At the DFT-r2SCAN level, Ta₂Sr₃O₈ (R3̄m) ([11̄00] axis strained uniaxially by +2%) shows an average volume per atom of 16.0 Å^3/atom. According to DFT-PBEsol, Sn₂Si₄C₃Ge₃ (Pmm2) (biaxially strained by +1% in the (010) plane) has an average volume per atom of 17.4 Å^3/atom.